First-principles data

According to rev-vdW-DF2//r2SCAN+rVV10, the reaction O-H* + SiH3(NiPr2) → O-SiH3* + HNiPr2 (first ligand exchange) on 4H-SiC(0001) slab whose top Si atoms each carry one OH (0.98 nm² simulation cell) (remark: r2SCAN+rVV10 missed its lab check on barriers; a higher saddle may lie on the way; a lower path may exist; on the hexagonally stacked one of this polytype's two terraces; the by-product is still bonded) has an E_b,rev referenced to the adsorbed products of 0.34 eV.

At the r2SCAN+rVV10 level, the etch step *Hf + *OH + HF(g) + H2O(g) → *Hf-F + H2O(g) + H2O(g) (HF turning OH into H2O, with H2O as the proton's relay) on monoclinic HfO2(001) after amination, with 3.8 bridging NH2 and 3.8 bridging OH per nm² (in-plane supercell area: 1.06 nm2) (remark: not checked against measurements; a barrierless path may exist; other bonds change too; the path doesn't form the gaseous product; the surface is metastable, as it has a lower form) shows a reverse barrier height referenced to the adsorbed products of 0.82 eV.

At the r²SCAN level, an O vacancy near the interface of amorphous Al2O3 on amorphous SiO2 (6.1 Å into the amorphous SiO2 from interface 1, total charge 0, reaction: among the atoms of Si-Si + a free H atom, a step that forms Si-H) (remark: one path at one site in one model; a more direct path may be much lower; may include a change elsewhere in the stack; not checked against measurements) shows a reverse energy barrier of 3.45 eV.

At the r2SCAN+rVV10 level, the etch step (*NH)(*O)SiF2 + HCl(g) → (*NH)SiClF2 + *OH (HCl breaking the Si-O back bond; once the site has reacted with 1 HF) on amorphous Si2N2O surface with 1.7 NH2/nm², 3.4 OH/nm² and 3.4 NH/nm² (at the Si coordinated before reaction to two F (1.58, 1.60 Å), one O (1.62 Å) and one N (1.68 Å), the 1.62 Å bond breaking, 1.18 nm² cell) (remark: this method missed its lab check on barriers; a higher saddle may lie on the way; its edge-sharing tetrahedra may be unusually reactive; one patch of a glass that a learned potential made; one site of one small amorphous model; the saddle covers only a later part of the step; the saddle covers only part of the step; the surface is metastable, as it has a lower form) shows a reverse activation barrier of 0.91 eV.

According to ωB97M-V//r2SCAN+rVV10 with a CCSD(T) cluster correction, the etch step (*C)2CH2 + H(g) → (*C)CH3 + *C• (H• breaking the C-C back bond; once the site has reacted with 1 H2) on diamond(111), with one H on each top C atom (0.88 nm² cell) (remark: this method missed its lab check on barriers; its electronic state is in doubt; semilocal DFT tends to lower or remove radicals' barriers) has a reverse activation barrier, E_a,rev of 2.33 eV.

At the ωB97M-V//r2SCAN+rVV10 level, the ligand transfer O* + COF2 → O-COF* + F*, which hands F to a top Al atom (originally bonded to 3 O) on pristine α-Al2O3(0001) (in-plane supercell area: 1.37 nm2) (remark: not checked against measurements; a barrierless path may exist; a higher saddle may lie on the way; the saddle covers only a later part of the step; the saddle covers only part of the step) shows a reverse activation barrier, E_a,rev of 1.24 eV.

According to RPBE//r2SCAN+rVV10, the reaction Hf-N-H* + TiCl4 → Hf-N-TiCl3* + HCl (next cycle's ligand exchange; following N-H* + HfCl4 → N-HfCl3* + HCl and then N-HfCl3* + NH3 → N-HfCl2(NH2)* + HCl and then N-HfCl2(NH2)* + NH3 → N-HfCl(NH2)2* + HCl and then N-HfCl(NH2)2* + NH3 → N-Hf(NH2)3* + HCl; the grafted Hf is bonded to one N and two NH2 of the surface) on β-Si3N4(0001) with 6.0 NH2 and 6.0 NH per nm² (1.50 nm² cell) (remark: r2SCAN+rVV10 missed its lab check on barriers; a higher saddle may lie on the way; a lower path may exist; the saddle covers only a later part of the step; the saddle covers only part of the step; the saddle may be that of another motion) has an E_b,rev referenced to the adsorbed products of 0.67 eV.

According to RPBE, a Si dangling bond (backed by three Si, a centre of the Pb family) near the interface of SiO2 on Si(110) (0.9 Å into the Si from interface 1, total charge 0, reaction: Si• + NH3 → Si-NH2 + H) (remark: one path at one site in one model; the bonds that change differ from those named; the released atom ends up bonded, not free; the products have a lower arrangement; not checked against measurements) has a reverse energy barrier of 0.15 eV.

According to r2SCAN+rVV10, the reaction AsH2* + H* → AsH* + H2(g) (elimination from an adsorbed fragment; the group's H leaves with the other site's H) at the two atoms of one dimer (Ge-AsH2 and Ge-H) on otherwise hydrogen-covered germanium (001)-(2×1) surface (2.56 nm² simulation cell) (remark: not checked against measurements; the path's product lies well above the lowest) has an E_b,rev referenced to the adsorbed products of 0.05 eV.

At the r2SCAN+rVV10 level, the ligand transfer F* + Al(CH3)2(OCH3) → OCH3* + AlF(CH3)2, which hands OCH3 to a top Zn atom (originally bonded to 4 F and 1 O) on fluorinated ZnO(10-10) in the wurtzite structure, 11.9×10¹⁴ F/cm² (in-plane supercell area: 1.34 nm2) (remark: this method missed its lab check on barriers; a higher saddle may lie on the way; a lower path may exist; other bonds change too; the surface is metastable, as it has a lower form) shows a reverse barrier height referenced to the adsorbed products of 1.28 eV and a maximum energy climb along the path through desorption, from any state to a later one of 1.84 eV.

At the r2SCAN+rVV10 level, a non-defective Si-O bond near the SiO2-on-4H-SiC interface (polar faces) (0.1 Å into the amorphous SiO2 from interface 1, the Si face, (0001), of 4H-SiC against SiO2, total charge 0, reaction: Si-O + H2O → Si-OH + H-O) (remark: one path at one site in one model; the bonds that change differ from those named; the climb out of an intermediate well exceeds this barrier; more than one step, with one saddle converged; not checked against measurements) shows a reverse energy barrier of 0.17 eV.

According to r²SCAN, V_O near the interface of orthorhombic Hf0.5Zr0.5O2 with its (100) face on amorphous Al2O3 (0.8 Å into the orthorhombic Hf0.5Zr0.5O2 from interface 1, total charge +1, reaction: H in the O vacancy → the vacancy + H on a nearby anion) (remark: one path at one site in one model; a higher saddle may be missing; the products have a lower arrangement; not checked against measurements) has a reverse energy barrier of 0.58 eV.

According to ωB97M-V//r2SCAN+rVV10, the ligand transfer O* + SiF4 → O-SiF3* + F*, which hands F to a top Mg atom (originally bonded to 5 O) on bare MgO(100) (1.41 nm² cell) (remark: not checked against measurements; a higher saddle may lie on the way; a lower path may exist; includes a rearrangement of the surface; the saddle covers only a later part of the step; the saddle covers only part of the step; the saddle may be that of another motion) has a reverse activation barrier, E_a,rev of 0.03 eV.

At the r2SCAN+rVV10 level, the etch step *TiF2 + *O + HF(g) + H2O(g) → *TiF2-F + *O-H + H2O(g), where F is shared with Ti (HF splitting its H-F bond over TiF2 and O, with H2O as the proton's relay) on fluorinated anatase TiO2(101), with 5.2 terminal F and 5.2 bridging F per nm² (in-plane supercell area: 1.16 nm2) (remark: not checked against measurements; a higher saddle may lie on the way; the product is barely a minimum; the saddle covers only a later part of the step; the saddle covers only part of the step) shows a reverse barrier height referenced to the adsorbed products of 0.03 eV.

At the HSE06-D3(BJ)//r2SCAN+rVV10 level, the etch step *In + *AsH2 + HF(g) → *In-F + AsH3(g) (HF turning AsH2 into AsH3, with its F going to In; once the site has reacted with 2 HF) on clean In0.5Ga0.5As(110) surface (lateral cell size: 1.46 nm²) (remark: not checked against measurements; a higher saddle may lie on the way; the alloy is an ordered stand-in; the barrier may be largely the molecule's release from another site; the saddle covers only a later part of the step; the saddle covers only part of the step) shows a reverse activation barrier with respect to the adsorbed final state of 0.82 eV.

According to HSE06-D3(BJ)//r2SCAN+rVV10, the etch step F(g) → F (on the site's own Si), with the surface's Ge-Si (the named bond) parted (the first reaction of F• near the Si-Ge back bond of (*Ge)2(*SiF)SiF; Ge in place of two of the site's Si neighbours) on dimer-reconstructed Si(100)-(2×1) surface with each dimer atom capped by one F (in-plane supercell area: 1.18 nm2) (remark: this method missed its lab check on barriers; a barrierless path may exist; a lower path may exist; another bond may react more easily; its electronic state is in doubt; semilocal DFT tends to lower or remove radicals' barriers; the etchant has already bound at the start; the path was followed in a higher electronic state; the saddle covers only part of the step; the saddle may be that of another motion) has a reverse activation barrier, E_a,rev of 1.49 eV.

According to HSE06, a germanium dangling bond with three silicon neighbors near the interface between SiO2 and relaxed Si0.75Ge0.25(001) (0.5 Å into the Si0.75Ge0.25 from interface 2, total charge 0, reaction: Ge• + HF → Ge-F + H) (remark: one path at one site in one model; the released atom ends up bonded, not free; the products have a lower arrangement; not checked against measurements) has a reverse energy barrier of 1.26 eV and a ΔE_rxn of 0.06 eV.

According to rev-vdW-DF2//r2SCAN+rVV10, the etch step *TiF3 + HF(g) → *TiF3-F + H (on 1 O), where F is shared with Ti, Sr and Sr (HF splitting its H-F bond; once the site has reacted with 3 HF) on (001)-oriented tetragonal SrTiO3 with a clean TiO2-terminated surface (in-plane supercell area: 1.21 nm2) (remark: not checked against measurements; the product isn't quite the equation's) has a reverse activation barrier relative to an intermediate of 1.07 eV.

At the HSE06-D3(BJ)//r2SCAN+rVV10 level, the etch step *OH + *OH → *O + H2O(g) (H2O forming from OH and a neighbouring OH; once the site has reacted with 2 HF) on bare hexagonal La2O3(0001) (1.20 nm² cell) (remark: not checked against measurements; a higher saddle may lie on the way; other bonds change too; the initial surface may have a lower form; the saddle covers only a later part of the step; the saddle covers only part of the step) shows a reverse activation barrier with respect to the adsorbed final state of 0.26 eV.

At the HISS level, the •Si≡Si3 defect near the HfO2/Si(001) interface (0.6 Å into the Si from interface 1, the upper (001) face of Si against HfO2, total charge 0, reaction: Si-H + HF → Si-F + H2) (remark: one path at one site in one model; an end point may not be fully relaxed; more than one step, with one saddle converged; the path dips below its end; not checked against measurements) shows a reverse energy barrier of 1.85 eV.

According to RPBE//r2SCAN+rVV10, the reaction F* + SiMe3* → SiMe3F (ligand's removal by a reducing agent's fragment; following SiMe3F → SiMe3* + F*; the grafted Si is bonded to three W of the surface) on clean (110) surface of W (1.13 nm² simulation cell) (remark: not checked against measurements; other bonds change too) has an E_b,rev referenced to the adsorbed products of 0.68 eV.

According to HSE06-D3(BJ)//r2SCAN+rVV10, the reaction SiH4(g) + Cl* → H* + SiH3Cl(g) (exchange with a surface group; the two bonds swap partners) at a surface Ge atom next to Ge on Si(001)-(2×1)-Cl surface (2.36 nm² simulation cell) (remark: not checked against measurements; a higher saddle may lie on the way; other bonds change too; the saddle covers only a later part of the step; the saddle covers only part of the step) has an E_b,rev referenced to the adsorbed products of 1.37 eV.

According to r²SCAN, a Ge dangling bond with two Ge and one Si back-bond near the SiO2/Si0.25Ge0.75(001) interface, the Si0.25Ge0.75 relaxed (0.5 Å into the Si0.25Ge0.75 from interface 2, total charge 0, reaction: Ge-H + HF → Ge-F + H2) (remark: one path at one site in one model; the products have a lower arrangement; not checked against measurements) has a reverse energy barrier of 1.05 eV and a ΔE_rxn of 0.54 eV.

According to rev-vdW-DF2//r2SCAN+rVV10, the etch step *Zn + *SH + HF(g) + H2O(g) → *Zn-F + H2O(g) + H2S(g) (HF turning SH into H2S, with H2O as the proton's relay) on ZB ZnS(110) with H2S at one per top Zn site, one in three dissociated to SH and H (in-plane supercell area: 1.22 nm2) (remark: not checked against measurements; a lower path may exist; the product is barely a minimum; the reference surface relaxed to a lower form) has a reverse barrier height referenced to the adsorbed products of 0.00 eV.